When Mg/Ta co-doped tetragonal ZrO<sub>2</sub> (P42/nmc) with 3.12% Mg and 6.25% Ta on the cation sites (zero external stress, random alloy modelled by one Zr<sub>29</sub>Ta<sub>2</sub>MgO<sub>64</sub> SQS) is calculated with r2SCAN+rVV10, the mean bond length of magnesium atoms is 2.113 Å.
We ran PBEsol ΔSCF on r2SCAN+rVV10 geometries on an O atom (bonded to C and Hf) of intact adsorbed Hf(OEt)4 on pristine molybdenum (110) substrate (surface coverage 0.65 nm⁻²) (remark: not checked against measurements) and found that its core-level O 1s binding-energy shift (relative to O bonded to C and Hf in gaseous Hf(OEt)4, a mean over 4 such atoms, after adding the adsorbate-free surface's work function) is -0.52 eV.
We ran TASK on r2SCAN geometries on cubic ZnS (F-43m) doped with I on 1.56% of the S sites (4.0×10²⁰ cm⁻³) (non-SOC calculation, ordered array of neutral impurities, host at its undoped r2SCAN lattice constants) (remark: not checked against measurements) and found that its number of conduction-band electrons per donor is 1.
We ran r²SCAN on Ge on Ga's site next to Mn on Ga's site in wurtzite GaN (space group P63mc) (in its lowest form at each charge) (remark: the pair may not be bound; not checked against measurements) and found that its (+2/+1) thermodynamic transition level above the valence band edge is 0.41 eV, its linear pressure coefficient of ε(+2/+1) − E<sub>VBM</sub> is 4 meV/GPa and its d(E<sub>C</sub> − E<sub>T</sub>)/dp, +2/+1 level is 32 meV/GPa.
When rock salt Al0.75Sc0.25N with C on 4.17% of the anion sites and O on 4.17% of the anion sites (zero external stress, random alloy modelled by one Al<sub>36</sub>Sc<sub>12</sub>C<sub>2</sub>N<sub>44</sub>O<sub>2</sub> SQS) is calculated with r2SCAN+rVV10 (remark: the same calculation in HSE06 missed its lab check), the calculated band-gap energy (counting any defect levels) is 2.02 eV.
When the elementary step Ni(CO)<sub>4</sub>* ⟶ Ni(CO)<sub>3</sub>* + CO* on NiSi<sub>2</sub>(111) (Si termination) precovered with 2.6 N(CH<sub>3</sub>)<sub>2</sub>/nm² (cell cross-section 1.15 nm^2) is calculated with optB88-vdW//rev-vdW-DF2 (remark: the same calculation in rev-vdW-DF2 missed its lab check on clean surfaces' barriers; an adsorbed state may be short-lived), the barrier height from the adsorbed reactant to the transition state is 1.09 eV.
When the dissociation step *SiClCH3 → *CH3 + *SiCl on the (110) facet of CoSi2 terminated by both Co and Si is calculated with RPBE//rev-vdW-DF2 (remark: not checked against measurements), the surface reaction energy ΔE, each adsorbate in its own cell is -0.22 eV.
When La on Hf's site next to Ta on Hf's site in monoclinic HfO2 (space group P21/c) (charge -1, spin 1/2, about C1 symmetry, nucleus: Ta with 7 O at 1.98 to 2.25 Å, part of the defect and with the most spin) is calculated with DD-PBE0 on HSE06 geometries (remark: transition-metal guests' couplings missed their lab check; the orbital term is left out, and may be large; the isotropic part lacks core polarization), the axial component b of the ¹⁸¹Ta hyperfine tensor (A∥ = A<sub>iso</sub> + 2b) is -70.8 MHz.
We ran RPBE//rev-vdW-DF2 on the reaction SiOC(CH3)(CHC(CH3)(O))* → acac* + Si* on Sc/Si-terminated ScSi(010) (axes c < a < b) (acac: acetylacetonate) and found that its barrier height from the adsorbed reactant to the transition state is 0.12 eV.
We ran PBEsol on HSE06 geometries on an interstitial Co atom in alpha-Al<sub>2</sub>O<sub>3</sub> (charge +1, spin 1, about S6 symmetry, nucleus: Al with 6 O at 1.84 to 1.97 Å, 3.68 Å from the atom with the most spin, mean of 6 alike) (remark: the sign means little, as η is near 1) and found that its quadrupole coupling constant C<sub>Q</sub>(²⁷Al) is -2.13 MHz.
When Si-site vanadium in beta-Si<sub>3</sub>N<sub>4</sub> (q = +1) is calculated with r²SCAN, the V displacement from the ideal lattice site is 0.06 Å.
We ran r2SCAN-D4/SMD//B3LYP-D4 on Zn-S bond breaking by HF(aq) in ZnS modeled as a Zn(OH)(H<sub>2</sub>O)<sub>2</sub>-SH cluster (3 added explicit waters, c(etchant) = 1 mol/L, via initial addition of the new group to the metal) (remark: this method missed its lab check; includes the metal's uptake of water; the metal may hold too few waters) and found that its free energy of the pre-reaction complex with respect to the isolated reactants at 25 °C is -42.8 kJ/mol, its Gibbs energy of activation Δ‡G for TS1 measured from the isolated reactants (formation of the Zn-F bond, 25 °C) is -16.3 kJ/mol, its Gibbs free energy of the intermediate (bond intact, new non-water ligand on the metal) relative to the separated reactants at 25 °C is -45.5 kJ/mol, its Gibbs energy of the Zn–S cleavage transition state (TS2) at 25 °C measured from the reactants at infinite separation is 19.6 kJ/mol and its G(product complex) − G(separated reactants) at 25 °C is 2.9 kJ/mol.